According to rev-vdW-DF2//r2SCAN+rVV10, Si₂H₆ on an initially clean (110) surface of In₀.₅Ga₀.₅As (molecular adsorption, coverage 0.69 nm⁻²) (remark: the same calculation in r2SCAN+rVV10 missed its lab check; the alloy is an ordered stand-in) has an adsorption energy, negative when adsorption is favourable of -0.50 eV.

At the r2SCAN+rVV10 level, polar orthorhombic (Pca21) HfO2 with Sc on 6.25% of the cation sites and H on 3.12% of the anion sites (stress-free, one quasi-random Hf30Sc2O62H2 cell, single domain, axis 1 the long one and 3 along the polarization as counted from fluorite) (remark: not checked against measurements) shows an elastic stiffness C11 of 400 GPa, an elastic stiffness C22 of 404 GPa, an elastic stiffness C33 of 402 GPa, an elastic stiffness C23 of 132 GPa, an elastic stiffness C13 of 117 GPa and an elastic stiffness C12 of 152 GPa.

At the PBEsol on rescaled r2SCAN geometries level, cleavage through a sheet of C on Si sites in the (111) plane of CoSi2 in Fm-3m (fluorite-type structure, 2.05 C per nm² or 1 per 4 primitive cells of the plane, neutral cell, cut between atomic planes 1.53 Å apart, with Si outermost on both sides) (remark: not checked against measurements; may be of another magnetic state) shows a segregation energy per C atom from the bulk to the relaxed fracture surface (negative for an embrittler) of -0.60 eV, a relative change in relaxed work of separation with respect to the pure crystal of -5.8 % and a relaxed W_sep (total for the two surfaces) of 3.22 J m-2.

According to r2SCAN meta-GGA, an O atom (bonded to 3 Ga at 1.84 to 1.98 Å) (the higher in coupling of 2 such) in amorphous Ga2O3 (defect-free, quenched sample 5) (remark: such values missed their lab check; a learned potential made the glass) has a ¹⁷O quadrupolar coupling constant C_Q of 6.80 MHz and an EFG asymmetry parameter η of 0.42.

According to rev-vdW-DF2, AlI₃ on Al/Ir-terminated IrAl(110) with 4.9 preadsorbed I atoms/nm² (1.02 nm² surface supercell) (remark: this method missed its lab check on clean surfaces; it may split as it lands) has an adsorption energy penalty vs. the clean surface (positive = weaker binding) of 2.31 eV.

At the HSE06 ΔSCF on r2SCAN geometries level, Be on Al's site next to Hf on Al's site in wurtzite AlN in P63mc (charge 0, atom: Hf with 5 N at 2.00 to 2.77 Å, part of the defect) (remark: such values missed their lab check, which had only other elements; the frozen core may make Hf's shifts 10 to 20% too large) shows a Hf 4f core-level binding energy shift relative to substitutional Hf on the Al site in charge state +1 of -0.63 eV.

According to r2SCAN meta-GGA, ZnSe (space group F-43m) doped with As to 1.4×10²¹ cm⁻³ (6.25% substitution of Se) (periodic neutral impurities, r2SCAN lattice of the undoped host, spin-orbit coupling neglected) (remark: not checked against measurements) has a doping-induced shift of the lowest sublevel of the split valence band edge of -0.475 eV, a spectral weight of the lowest VBM-derived level of 17 %, a doping-induced shift of the second-lowest VBM-derived level of 0.284 eV and a Bloch spectral weight of the second level of the split VBM in order of increasing energy of 81 %.

At the TASK on r2SCAN geometries level, heavily aluminum-doped GaN (P63mc, 2.78% of the gallium replaced, 1.2×10²¹ dopant atoms/cm³) (periodic neutral impurities, r2SCAN lattice of the undoped host, spin-orbit coupling neglected) (remark: not checked against measurements) shows a scattering potential of the dopant for conduction electrons (product of cell volume and r.m.s. matrix element, wave vector change 0.61 Å⁻¹, 1.21 eV from the band edge) of 21 eV Å³.

According to DFT (PBEsol), the band of the bend of OH bonded to Ga and In (mixed with the antisymmetric W-F stretch of F bonded to W; the 4th highest in wavenumber of 4 such; one mode per cell) at the reacting site before the step O-H* + O-WF5* → (O)2WF4* + HF (earlier: WF6 binds at O-H and loses F as HF) on OH-terminated amorphous InGaZnO₄ (6.9 OH nm⁻²) (1.2 nm² supercell) (remark: not checked against measurements; one small patch, and a learned potential made the glass) has an out-of-plane IR intensity per cell of 0.0 km/mol.

According to PBEsol on r2SCAN geometries, an additional cobalt atom in the amorphous MgAl₂O₄ matrix (charge -1, Fermi level at the gap centre, ⟨lowest-energy site⟩ averaged over the simulation cells) (remark: not checked against measurements; a learned potential made the glass) has a solution energy relative to bulk Co of 4.90 eV and an E_sol (ref. free Co atom) of -0.92 eV.

According to ωB97M-V/C-PCM//B3LYP-D4, Si–N bond cleavage by F⁻ in the silicon nitride cluster model Si(OH)₃-NH₂ in aqueous solution (extra explicit waters: 6, etchant: 1 M, mechanism: associative) (remark: this method missed its lab check) has a Gibbs free energy of association of the separated reactants into the reactant complex at 25 °C of 15.7 kJ mol⁻¹, a ΔG of TS1 for Si-F bond formation at 25 °C with respect to the separate reactants of 43.2 kJ mol⁻¹, a ΔG(INT) vs. separated reactants (adduct, 25 °C) of 8.4 kJ mol⁻¹, a ΔG_TS2 relative to the free reactants (Si-N breaking, T = 25 °C) of 9.2 kJ mol⁻¹ and a G_rel of the product complex (25 °C, reference: infinitely separated reactants) of -33.2 kJ mol⁻¹.

At the DFT (PBEsol) level, Bi on Al's site in alpha-Al2O3 in R-3c (charge +2) shows an on-site force constant of Bi along the softest direction of 32.8 eV/Å², an intermediate principal value of the onsite force-constant tensor Φ_ii of the bismuth atom of 41.4 eV/Å² and an on-site force constant of Bi along the stiffest direction of 41.4 eV/Å².

According to RPBE on rescaled r2SCAN geometries, a freestanding NW (wire axis ∥ [111], D = 1 nm) of ScAl in Pm3̄m (modeled as a periodic Al₁₂Sc₁₂ cell of 24 atoms) (remark: this method missed its lab check on elements' work functions; partly reconstructed from the ideal cut) has a work function Φ of 3.40 eV.

According to RPBE on r2SCAN geometries, Ca_Si in Ti₃SiC₂ in P6₃/mmc (remark: not checked against measurements) has a defect formation energy of dissolved Ca, chemical potentials fixed by bulk Ca and bulk Si of 2.84 eV.

According to r2SCAN-D4//ωB97X-D3(BJ), the gas-phase protolysis Pt(CH2CHCH2)2 + CH3CH2OH → Pt(CH2CHCH2)(CH3CH2O) + CH3CHCH2 (remark: the same calculation in ωB97M-V missed its lab check on activation energies; the saddle lies below the separated products) has an enthalpy barrier at 298 K with respect to the free reactants on the singlet potential energy surface of 34.9 kJ mol⁻¹.

According to r2SCAN meta-GGA, Ge_Si–P_Si in beta-Si₃N₄ (global-minimum configuration found for each charge state) (remark: not checked against measurements) has a lowest eigenvalue of the elastic dipole tensor in charge state -1, with the Fermi level at the VBM (positive for lattice expansion) of 1.2 eV, a median eigenvalue of P_ij for q = -1 and E_F = E_v (positive = lattice expansion) of 10.0 eV and a highest elastic dipole principal value for the defect with charge -1, Fermi level at the top of the valence band (expansion positive) of 17.2 eV.